{"compound": "InGaZnO4 in the amorphous phase", "system": "Zn atom (bonded to 3 O; to 4 O without the defect; 1.85 Å from the defect) at an O vacancy (charge 0; the missing O was bonded to 1 In and 2 Zn; nearest metals Zn at 1.9 Å, In at 1.9 Å, Zn at 2.3 Å, Ga at 2.8 Å and Ga at 3.0 Å)", "method": "r2SCAN", "remark": "not checked against measurements; a learned potential made the glass; with the core hole its sign may differ", "initial-state chemical shift of the Zn 1s binding energy from its mean in the defect-free film [eV]": 0.58, "initial-state Zn 1s core-level shift (CLS) from the same atom's binding energy in the pristine structure [eV]": 0.99}